First-principles data

| Compound | Case | Method | Remark | Result |
|---|---|---|---|---|
| bare Au(111) | ordered monolayer of the carboxylic acid C12H22O2 (R-COOH → RCOO* + ½ H2, R = undec-10-enyl), 4.58 molecules per nm², 1 per cell | BEEF-vdW on rev-vdW-DF2 geometries | this kind of calculation missed its lab check; such changes were mostly too negative; without the herringbone reconstruction | change in work function on coating -0.34 eV |
| clean monoclinic ZrO2(001) | ordered monolayer of the amine C4H11N (R-NH2 → RNH2*, R = butyl), 3.73 × 10¹⁴ molecules/cm², 1 per cell | r2SCAN+rVV10 on rev-vdW-DF2 geometries | this kind of calculation missed its lab check; such changes were mostly too negative; the surface may rebuild to a lower form | change in work function on coating (the step in the vacuum level, with no band bending) -2.37 eV |
| bare Ta(110) | ordered monolayer of the carboxylic acid C12H24O3 (R-COOH → RCOO* + ½ H2, R = 11-hydroxyundecyl), 5.21 molecules per nm², 2 per cell | BEEF-vdW on rev-vdW-DF2 geometries | this kind of calculation missed its lab check; such changes were mostly too negative; a carboxylate has bent over, and binds through its carbon too | change in work function on coating -0.63 eV |
| bare Ru(0001) | ordered monolayer of the phosphonic acid C6H6F9O3P (R-PO(OH)2 → RPO3H* + ½ H2, R = 1H,1H,2H,2H-perfluorohexyl), 2.65 molecules per nm², 1 per cell | rev-vdW-DF2 | this kind of calculation missed its lab check; such changes were mostly too negative | change in work function on coating -1.39 eV |
| bare β-Mo2N(001) | ordered monolayer of the carboxylic acid C9H18O2 (R-COOH → RCOO* + ½ H2, R = octyl), 3.69 × 10¹⁴ molecules/cm², 2 per cell | optB88-vdW on rev-vdW-DF2 geometries | this kind of calculation missed its lab check; r2SCAN+rVV10's magnetism here may be an artefact; such changes were mostly too negative; noisy by about 0.05 eV | change in work function on coating -0.86 eV |
| bare (111)-oriented silver surface | ordered monolayer of the alkyne C8H6 (R-C≡CH → RCC* + ½ H2, R = phenyl), 3.97 × 10¹⁴ molecules/cm², 2 per cell | optB88-vdW on rev-vdW-DF2 geometries | this kind of calculation missed its lab check; such changes were mostly too negative; noisy by about 0.05 eV | change in work function on coating -1.17 eV |
| bare β-Ga2O3(010) | ordered monolayer of the carboxylic acid C13H26O2 (R-COOH → RCOO* + H*, R = dodecyl, H* on a surface anion), 1.46 molecules per nm², 1 per cell | optB88-vdW on rev-vdW-DF2 geometries | this kind of calculation missed its lab check; such changes were mostly too negative | change in work function on coating (the step in the vacuum level, with no band bending) -1.24 eV |
| bare (111)-oriented iridium surface | ordered monolayer of the phosphonic acid C11H23O3P (R-PO(OH)2 → RPO3H* + ½ H2, R = undec-10-enyl), 3.93 × 10¹⁴ molecules/cm², 1 per cell | BEEF-vdW on rev-vdW-DF2 geometries | this kind of calculation missed its lab check; such changes were mostly too negative | change in work function on coating -1.70 eV |
| clean RuAl(110) surface | ordered monolayer of the thiol C11H22S (R-SH → RS* + ½ H2, R = undec-10-enyl), 5.32 × 10¹⁴ molecules/cm², 2 per cell | BEEF-vdW on rev-vdW-DF2 geometries | this kind of calculation missed its lab check; r2SCAN+rVV10's magnetism here may be an artefact; such changes were mostly too negative | change in work function on coating -0.95 eV |
| bare (111)-oriented copper surface | ordered monolayer of the carboxylic acid C8H8O2 (R-COOH → RCOO* + ½ H2, R = benzyl), 4.55 × 10¹⁴ molecules/cm², 2 per cell | rev-vdW-DF2 | this kind of calculation missed its lab check; such changes were mostly too negative | change in work function on coating -0.82 eV |
| bare (111)-oriented rhodium surface | ordered monolayer of the alkyne C20H38 (R-C≡CH → RCC* + ½ H2, R = octadecyl), 5.36 × 10¹⁴ molecules/cm², 1 per cell | rev-vdW-DF2 | this kind of calculation missed its lab check; such changes were mostly too negative | change in work function on coating -1.58 eV |
| bare rutile TiO2(110) | ordered monolayer of the carboxylic acid C11H5F17O2 (R-COOH → RCOO* + H*, R = 1H,1H,2H,2H-perfluorodecyl, H* on a surface anion), 3.49 × 10¹⁴ molecules/cm², 2 per cell | rev-vdW-DF2 | this kind of calculation missed its lab check; sensitive to the slab's thickness; such changes were mostly too negative; protons moved, so the layer isn't quite the equation's product | change in work function on coating (the step in the vacuum level, with no band bending) 0.21 eV |
| bare Pd(111) | ordered monolayer of the carboxylic acid C19H38O2 (R-COOH → RCOO* + ½ H2, R = octadecyl), 4.36 molecules per nm², 2 per cell | optB88-vdW on rev-vdW-DF2 geometries | this kind of calculation missed its lab check; r2SCAN+rVV10's magnetism here may be an artefact; such changes were mostly too negative; noisy by about 0.05 eV | change in work function on coating -1.14 eV |
| bare Re(0001) | ordered monolayer of the amine C6H7N (R-NH2 → RNH2*, R = phenyl), 3.81 molecules per nm², 2 per cell | optB88-vdW on rev-vdW-DF2 geometries | this kind of calculation missed its lab check; such changes were mostly too negative; noisy by about 0.05 eV; not every molecule is bonded to the surface; a ring has leant over, and binds through its carbons | change in work function on coating -2.02 eV |